Calculated properties

[DFT (r2SCAN)] (010) Al3B2P4As surface (No. 8), d_slab = 5.3 Å: ionisation energy = 5.43 eV
[BLYP] Nb: density of electronic states g(E) within roughly 0.4 eV on either side of the Fermi level = 1.484 states/eV per atom
[hybrid DFT (HSE06)] Cd3Hg2ZnSe6 (Pm), In substituting for Hg (site 2 of 2), 1 in 4: calculated max. energy gap near EF = 0.755 eV, calculated energy of the lowest unoccupied state relative to the highest occupied state = 0.000 eV
[SevenNet-l3i5 (machine-learned potential)] manganese silver indium selenide (MnAgIn2Se4) (No. 121), neutral Ag-on-In antisite (AgIn), 32 atoms per supercell, pure elements as reference: E_form = 0.07 eV
[hybrid DFT (HSE06)] Y3Ge2 (P4/mbm), (100) surface, 7.5 Å film: calculated bandgap energy = 0.00 eV
[LDA+SOC] 2H-CdI2 (P-3m1), sheet, 4 layers: ionisation energy = 6.05 eV
[HSE12] tantalum molybdenum carbide (TaMo2C2) (No. 12): volume = 11.7 Å³/atom
[hybrid DFT (HSE06)] (10-10) intermetallic MgGdAg surface (No. 189), d_slab = 13.2 Å (remark: not the ground state): vacuum work function = 3.09 eV